Computed values

| Formula | Symmetry | Case | Functional | Remark | Result |
|---|---|---|---|---|---|
| cubic indium(III) phosphide | F-43m | P(In), q = +1, S = 1/2, approximately C_3v symmetry | HSE | its structure isn't quite that of the measured centre | summed spin population Σρ(In) 0.14 electrons; summed spin population Σρ(P) 0.86 electrons |
| bixbyite indium sesquioxide | Ia-3 | Mg(In)–Mo(In) center, +1 charge state, spin-1/2, at In sites with 6 and 6 O neighbors at average distances of 2.18 and 2.19 Å respectively, near-C1 symmetry | DD-PBE0 on HSE06 geometries | - | summed spin population Σρ(In) 0.03 electrons; summed spin population Σρ(Mg) 0.00 electrons; summed spin population Σρ(Mo) 0.81 electrons; summed spin population Σρ(O) 0.15 electrons |